Computed values

## NH2/H-terminated Si(100)-(2×1) (one of each per dimer, all NH2 on the same side of the dimer row), Si atom (bonded to 2 H and 2 I, and to N of the surface) of intact adsorbed SiH2I2, coverage 0.85 per nm²
PBEsol ΔSCF on r²SCAN+rVV10 geometries results
remark: its lab check passed, but had no case like this; at best metastable, as a reacted form is lower
binding energy Eb of the silicon 2p3/2 level with respect to the vacuum level of the surface without adsorbates (calibrated to one measured line): 105.38 eV
Si 2p3/2 CLS relative to the substrate component: 1.99 eV

## beta-Si3N4 (0001) (clean surface), surface Si atom (bonded to 3 N, and to N of the adsorbate; 0.2 Å below the adsorbate-free surface's top heavy atom; Si-N 1.62 to 1.81 Å, Si-adsorbate N 1.87 Å) beside intact adsorbed Ta(NMe2)5, coverage 0.67 per nm²
HSE06 ΔSCF on r²SCAN+rVV10 geometries results
remark: its lab check passed, but had no case like this; the surface is metastable, as it has a lower form; at best metastable, as a reacted form is lower
binding energy Eb of the silicon 2p3/2 level with respect to the vacuum level of the surface without adsorbates (calibrated to one measured line): 106.86 eV
Si 2p3/2 CLS relative to the substrate component: 0.05 eV